r2SCAN meta-GGA predicts that Y₄ZrAlSi₂ in C2/m, monoclinic (no spin) has a formation energy from the elements of -0.63 eV per atom.
r2SCAN+rVV10 predicts that Ti₂Nb₄Cd₄Al₂C₃ in P3̄m1, trigonal has a formation energy from the elements of -0.50 eV per atom.
r2SCAN meta-GGA predicts that ordered Mg₀.₆₂₅Zn₀.₃₇₅O in P4/mmm, tetragonal has a shear modulus μ of 109 GPa and an elastic modulus (E) of 272 GPa.
DFT (PBEsol) gives HfSn3 in P42/mnm a formation energy from the elements of -0.13 eV per atom.
r2SCAN meta-GGA gives MnSi2 in P4/mmm a highest magnetic moment on any atom of 0.78 Bohr magnetons, a saturation magnetisation μ_0M_s of 0.00 T, an absolute spin polarisation at the Fermi level of 0.00 % and a magnetic energy difference ΔE = E_other − E_FM (lowest-energy other order) of -13 meV per magnetic atom.
r2SCAN meta-GGA predicts that NbPt in Pmmm, orthorhombic has a formation energy from the elements of -0.46 eV per atom.
r2SCAN+rVV10 predicts that tetragonal spinel Zn₂GeO₄ has a net magnetic moment μ of 0.00 μB/atom.
r2SCAN+rVV10 gives ordered BeGe₀.₅Si₀.₅As₂ in P222₁, orthorhombic a shear modulus μ of 61 GPa and an elastic modulus (E) of 147 GPa.
r2SCAN+rVV10 gives Mg₂CdTeSe₂ in Pmn2₁, orthorhombic a volumetric mass density of 4.30 g cm⁻³, a formation energy with respect to competing phases of 51 meV per atom and a crystal binding energy relative to isolated atoms of 3.25 eV per atom.
r2SCAN+rVV10 gives CsPt4Ge3 in P4/mmm a formation energy from the elements of -0.44 eV per atom.
r2SCAN meta-GGA gives Zr₂GaC(101̄0) surface in P6₃/mmc, hexagonal a surface energy of 1.72 J m-2.
r2SCAN meta-GGA gives Rh3Ir5 in P4/mmm a net magnetic moment μ of 0.00 μB/atom.